Hartree-Fock gives RbCd2BO3BrCl in R3 a calculated band gap of 11.10 eV.